Simulation summary

Sn<sub>2</sub>TeI<sub>2</sub> in R-3m, rhombohedral / r2SCAN+rVV10 / m<sub>h</sub> (∥ ab): 0.24 mₑ / hole effective mass along c: 0.62 mₑ
Li<sub>6</sub>Gd<sub>2</sub>UN<sub>6</sub> in P-31m, trigonal / r2SCAN / m<sub>h</sub> (∥ ab): 2.0 mₑ / hole effective mass along c: 0.76 mₑ
Ca<sub>8</sub>AuBi<sub>5</sub> in I-4, tetragonal / r2SCAN+rVV10 / m<sub>h</sub> (∥ ab): 0.73 mₑ / hole effective mass along c: 0.90 mₑ
Rb<sub>2</sub>Pa<sub>2</sub>NpSe<sub>6</sub> in C2/m, monoclinic / r2SCAN+rVV10 / effective hole mass parallel to b: 6.3 mₑ / hole mass 3° off the a-axis: 18 mₑ
Kurrol's salt (NaPO<sub>3</sub>) in P2<sub>1</sub>/c, monoclinic / r2SCAN / out-of-plane hole effective mass (⊥ ab): 16 mₑ / effective hole mass parallel to b: 25 mₑ / effective mass of holes in the a direction: 35 mₑ
Cs2K2PuO6 in C2/m / r2SCAN / effective hole mass along a direction tilted 4° from the normal to the a–b plane: 2.8 mₑ / effective hole mass parallel to b: 4.8 mₑ / hole mass 4° off the a-axis: 15 mₑ
Ti<sub>2</sub>IBr<sub>3</sub> in Pmn2<sub>1</sub>, orthorhombic / r2SCAN+U+rVV10 / effective hole mass parallel to b: 6.8 mₑ / effective mass of holes in the a direction: 9.3 mₑ
CsHgAl2I8 in P-3 / r2SCAN+rVV10 / m<sub>h</sub> (∥ ab): 2.5 mₑ / hole effective mass along c: 7.4 mₑ